Simulation summary

When an ordered monolayer of the carboxylic acid C11H5F17O2 (R-COOH → RCOO* + ½ H2, R = 1H,1H,2H,2H-perfluorodecyl) on unmodified cobalt (0001) (3.17 × 10¹⁴ molecules/cm², 1 per cell) is calculated with r2SCAN+rVV10 on rev-vdW-DF2 geometries (remark: not checked against measurements), the grafting energy per molecule from the vapour onto the ungrafted surface (favourable when negative) is -1.86 eV and the work function of the unfunctionalized surface is 5.11 eV. When interstitial O near the interface of amorphous SiO2 on monolayer MoS2 (7.8 Å into the amorphous SiO2 from interface 2, bonded to 1 O + 1 Si at charge 0, bonded to 2 Si at charge -2) is calculated with HSE06+D3(BJ) (remark: one site in one model; this method missed its lab check; includes rebonding), the configuration coordinate displacement ΔQ for the 0/-2 transition is 14.0 amu^½ Å.